Calculations on the recoil ejection of TiH from the surface of H-modified TiN(100) (8.4 H nm⁻² added to the bare surface) (single-trajectory MD, 8.8 eV recoil of the whole TiH group along the outward surface normal, 4 Ti-N and 1 Ti-H bonds to the surface, Ti 2.78 Å below the highest atom, 0.71 nm² cell, 0 K) with r2SCAN molecular dynamics yield a gain in potential energy (at 108.99 fs) of 7.33 eV, a gain in potential energy (at 138.99 fs) of 7.43 eV, a gain in potential energy (at 174.99 fs) of 7.50 eV and a gain in potential energy (at 216.99 fs) of 7.56 eV.

With r2SCAN molecular dynamics, we obtain for the recoil ejection of Br from the surface of reconstructed clean m-HfO2(001) surface, subsequently with O exchanged for 2 Br (0.9 per nm²) (outermost Br coordinated to 1 Hf of the surface, one run after a 6.005 eV kick straight out along the normal, lateral cell area 1.06 nm², 0 K) (remark: the fragment may still share charge with the slab where its flight was stopped) a gain in potential energy (at 14.9 fs) of 0.68 eV, a gain in potential energy (at 30.66 fs) of 1.70 eV, a gain in potential energy (at 45.26 fs) of 2.45 eV, a gain in potential energy (at 63.26 fs) of 3.16 eV, a gain in potential energy (at 84.26 fs) of 3.76 eV and a gain in potential energy (at 111.26 fs) of 4.29 eV.

Calculations on the recoil ejection of Ga from the surface of bare a-InGaZnO4 (Ga sitting 1.28 Å below the top atom, 4-fold coordinated to substrate O, one run after a 14.85 eV kick straight out along the normal, lateral cell area 1.16 nm², 0 K) with r2SCAN molecular dynamics (remark: a learned potential made the glass) yield a gain in potential energy (at 8.45 fs) of 1.38 eV, a gain in potential energy (at 17.68 fs) of 3.14 eV, a gain in potential energy (at 26.18 fs) of 5.02 eV, a gain in potential energy (at 37.6 fs) of 6.93 eV, a gain in potential energy (at 50.47 fs) of 8.00 eV and a gain in potential energy (at 62.11 fs) of 8.41 eV.

Calculations on the recoil ejection of SiH2 from the surface of initially clean Si(100)-p(2×2) (asymmetric dimers) with 5.1 HBr/nm² added (SiH2 group with 2 Si–Si bonds to the solid and its Si at 2.05 Å below the outermost atom, launched as a whole with 6.18 eV along the outward normal, 1.18 nm² surface cell, T = 0 K, single trajectory) with r2SCAN molecular dynamics yield a gain in potential energy (at 139.02 fs) of 4.88 eV.

Calculations on one impact of a neutral 25 eV Kr atom on Mo(110)-(2×1)-O, 0.5 ML O in threefold hollow sites (incidence along the normal, b = 1.77 Å to O at height 1.1 Å above the top and b = 1.78 Å to O at height 1.1 Å above the top, aimed 0.1 Å from the highest Mo atom, slab at 0 K, depths referenced to the host's highest atom, positive below, negative above) with r2SCAN molecular dynamics (remark: one trajectory, not a mean) yield a gain in potential energy (at 249.2 fs) of 7.04 eV and a gain in potential energy (at 375.2 fs) of 9.91 eV.

Calculations on one impact of a neutral 50 eV Ar atom on α-quartz SiO2(0001) with 9.7 geminal silanols per nm² after 9.7 OH per nm² were exchanged for Cl (normally incident, aimed 1.93 Å from Cl at height 0.7 Å and 0.54 Å from O at depth 1.4 Å, substrate temperature 0 K, depths relative to the highest substrate atom, negative above it) with r2SCAN molecular dynamics (remark: one trajectory, not a mean) yield a gain in potential energy (at 26.5 fs) of 13.54 eV, a gain in potential energy (at 30.4 fs) of 20.19 eV, a gain in potential energy (at 78.4 fs) of 29.18 eV, a gain in potential energy (at 226.3 fs) of 21.31 eV, a gain in potential energy (at 423.1 fs) of 15.51 eV and a gain in potential energy (at 588.7 fs) of 13.00 eV.

Calculations on one impact of a neutral 25 eV Ar atom on WSe2 monolayer (θ = 0°, impact parameters 0.51 Å to the topmost Se and 1.48 Å to W 1.7 Å below the top, T = 0 K, depth z positive into the slab from the highest host atom, z < 0 above it) with r2SCAN molecular dynamics (remark: one trajectory, not a mean) yield a gain in potential energy (at 140.8 fs) of 14.06 eV and a gain in potential energy (at 354.9 fs) of 12.13 eV.

With r2SCAN molecular dynamics, we obtain for one impact of a neutral 50 eV Ar atom on bare (100) face of Si0.5Ge0.5 reconstructed into a p(2×2) pattern of tilted dimers (normal incidence, aimed at a point 0.1 Å from the middle of the widest gap between the top atoms, trajectory passing 0.51 Å from a Ge atom 2.9 Å below the top and 1.52 Å from a Ge atom 4.3 Å below the top, slab at 0 K, depth measured down from the host's highest atom, negative above it) (remark: one trajectory, not a mean) a gain in potential energy (at 28.8 fs) of 28.95 eV, a gain in potential energy (at 53.6 fs) of 13.93 eV, a gain in potential energy (at 85.5 fs) of 20.57 eV, a gain in potential energy (at 115.4 fs) of 22.57 eV, a gain in potential energy (at 144.4 fs) of 24.91 eV and a gain in potential energy (at 184.8 fs) of 21.73 eV.